O2PdZn in P4_2/mmc, No. 131
functional: r²SCAN
atomic volume: 12.3 Å³/atom

Y2GaRuO6 in P21/c
functional: HSE
theoretical electronic band gap: 2.04 eV

As2GaSc in Cmc2_1, No. 36
functional: r²SCAN
mass density: 5.00 g/cc
decomposition energy (negative if stable): 252 meV atom⁻¹
E_coh per atom: 3.92 eV per atom

Mg3Ti9O16 in Pm
functional: r²SCAN
remark: the magnetic order is undecided
net magnetic moment μ: 0.14 Bohr magnetons per atom